Computed values

r2SCAN gives La1 O8 Pt2 Sc1 (space group P-1) a mean distance from Sc to its 8 nearest neighbours of 2.479 Å.